DFT results

With DFT-LDA, we obtain for a free-standing 2D crystal of 2H-niobium(IV) telluride (3 layers thick) a cleavage energy of 0.4 J/m².
Calculations on a sheet of WMo2S5Te in Cm (3 layers) with r2SCAN+D3(BJ) yield a cleavage energy of 0.5 J/m².
Calculations on a free-standing 2D crystal of Ga2RaBr6 in R3, no. 146 (2 layers thick) with rVV10 yield a cleavage energy of 0.2 J/m².
With r2SCAN+D3(BJ), we obtain for a free-standing 2D crystal of TiCl2 (titanium(II) chloride) in Fmm2, no. 42 (2 layers thick) a cleavage energy of 0.3 J/m².
With r2SCAN+D3(BJ), we obtain for a free-standing 2D crystal of GaCl (gallium(I) chloride) in C2/m, no. 12 (4 layers thick) a cleavage energy of 0.2 J/m².
With r2SCAN+D3(BJ), we obtain for a free-standing 2D crystal of PtHgCl6 in C2/m, no. 12 (1-layer slab) a cleavage energy of 0.2 J/m².
With r2SCAN+rVV10, we obtain for a sheet of Tl2HfSe3 in P21/m (2 layers) a cleavage energy of 0.5 J/m².
Calculations on a free-standing 2D crystal of rhombohedral chromium trichloride (2 layers thick) with r2SCAN+rVV10 yield a cleavage energy of 0.2 J/m².
With r2SCAN+rVV10, we obtain for a free-standing 2D crystal of CrSnInF6 in P3, no. 143 (2 layers thick) (remark: doubtful) a cleavage energy of 0.6 J/m².
Calculations on a free-standing 2D crystal of AlCoCl6 in C2, no. 5 (2 layers thick) with r2SCAN+rVV10 yield a cleavage energy of 0.2 J/m².
With r2SCAN+D3(BJ), we obtain for a sheet of VOCl in Pmmn (2 layers) a cleavage energy of 0.3 J/m².
With rVV10, we obtain for a free-standing 2D crystal of V2MgCl6 in C2/m, no. 12 (1-layer slab) (remark: not the ground state) a cleavage energy of 0.3 J/m².
Calculations on a sheet of Nb2RhS6 in C2/m (2 layers) with rVV10 yield a cleavage energy of 0.5 J/m².
With HSE06+D3, we obtain for a free-standing 2D crystal of ZrSe2Br2 in P-1, no. 2 (1-layer slab) a cleavage energy of 0.2 J/m².
With HSE06+D3, we obtain for a free-standing 2D crystal of CdPbI4 in C2/m, no. 12 (1-layer slab) a cleavage energy of 0.1 J/m².
With rVV10, we obtain for a sheet of LaH2I in R-3m (1 layer) a cleavage energy of 0.3 J/m².
With optB88-vdW, we obtain for a free-standing 2D crystal of RuI3 (ruthenium triiodide) in R-3, no. 148 (3 layers thick) a cleavage energy of 0.3 J/m².
With r2SCAN+D3(BJ), we obtain for a sheet of LiAlP2S6 in C2/c (2 layers) a cleavage energy of 0.3 J/m².
Calculations on a free-standing 2D crystal of GeSeTe in C2/m, no. 12 (2 layers thick) with rVV10 yield a cleavage energy of 0.5 J/m².
With r2SCAN+D3(BJ)-ATM, we obtain for a sheet of ZrS2I2 in C2/m (2 layers) a cleavage energy of 0.2 J/m².